Simulation summary

## 2×1 reconstruction of Si(100) with one OH and one H coadsorbed on each dimer and OH at the same end of every dimer in a row, inhibitor layer of (dimethylamino)trimethylsilane (bound by SiMe3(NMe2) + H* → SiC3H9* + C2H7N), 0.8 molecules per nm² in a 1.18 nm² surface cell
r²SCAN+rVV10 results
mean length of the Si-O bonds to the surface: 1.66 Å
mean Bader charge of a molecule's largest adsorbed fragment: 0.86 e
change in the cell's dipole moment from the uninhibited surface (positive if its positive end points outward): 0.09 e Å

## Si–H bond cleavage in the silicon cluster model Si(SiH3)F2-H by HF2⁻ in aqueous solution, extra explicit waters: 3, etchant: 1 M, mechanism: associative
ωB97M-V/C-PCM//B3LYP-D4 results
remark: this method missed its lab check
Gibbs energy of the product complex relative to the separated reactants (25 °C): -115.3 kJ/mol

## isolated neutral V–Te atom pair, lowest electronic state found, relative to the separated-atom limit
scalar-relativistic ωB97M-V results
remark: not checked against measurements
interaction energy (2.2 Å apart): -2.351 eV

## alpha-MoSi2 in I4/mmm, Mg on Mo's site
r2SCAN results
remark: not checked against measurements
relaxation volume: 5.8 Å³
slope of the formation energy with tensile biaxial strain in the (001) plane: -141 meV/%
slope of the formation energy with tensile strain under uniaxial stress along [100]: -54 meV/%